Computed values

According to HSE06, the (11-20) surface of LaZnSi in P63/mmc (6.3 Å film) has a calculated band gap of 0.00 eV.
According to PBEsol, the (111) surface of MnIr3 in Pm-3m (8.7 Å film) has a net magnetization of 0.53 μB per atom.
According to r2SCAN, ilmenite-type ZnTiO3 in R-3 has a volume per atom of 10.4 A^3/atom.
According to HISS, tetragonal Ga6Ir4Y(001) in I-42m (slab thickness = 13.8 Å) (remark: doubtful: it includes the strain energy of another functional's geometry) has a specific surface energy of 1.80 J/m2.
At the HSE06+D3(BJ) level, a 2D form of rhombohedral Th2S2SeH2 in R-3m (2 ML) shows a me* of 0.51 m0.
At the LDA level, tetragonal Co4LaCaGe4 in P4/mmm shows an electronic density of states near the Fermi level (within about 0.2 eV) of 0.756 states/eV per atom.
At the HSE06 level, a 2D form of Bi2NiF8 shows a conduction band minimum below the vacuum level of 3.94 eV.
At the r2SCAN level, the neutral C vacancy (site 1 of 4) in monoclinic Ti6Hf2C5 in Cm (26 atoms per supercell) shows an average outward movement of the atoms coordinating the defect site of 0.053 Å and a maximum host-atom displacement of 0.087 Å.